DFT results

MACE-MPA-0 (machine-learned potential) run on HfTa2NbC4 [Cmmm, No. 65] finished: formation energy = -0.75 eV per atom
vdW-DF-cx run on Ta3W3C5 [Cm, No. 8] (remark: doubtful: it includes the strain energy of another functional's geometry) finished: formation energy = -0.30 eV per atom
PET-OMAD-S (machine-learned potential) run on ZrS2 [P63mc], sheet, 1 layer (remark: doubtful: it includes the strain energy of another functional's geometry) finished: formation energy = -1.57 eV per atom
PET-OMAD-S (machine-learned potential) run on AgInSn [Amm2, No. 38] finished: formation energy = -0.01 eV per atom